1. Rb₂LiAlAs₂ [Pmmn, no. 59]: HSE06+D3 mean atomic volume 27.3 Å³/atom
2. Ti₇Pt₈InSi₈ [F-43m, no. 216]: r2SCAN Wulff-averaged surface energy 1.65 J/m^2, flatness of the equilibrium crystal habit 1, elongation of the equilibrium crystal shape 1, E_form (5 nm NP) -0.708 eV/atom
3. In5P8S5 [C2]: DD-RSH-CAM with spin-orbit coupling calculated DD-RSH-CAM minimum direct gap minus fundamental gap 0.02 eV
4. Sc₂O₂Te [I4/mmm, no. 139]: r2SCAN+rVV10 D_calc 5.16 g/cm³, decomposition energy (negative if stable) 32 meV per atom, cohesive energy 6.38 eV/atom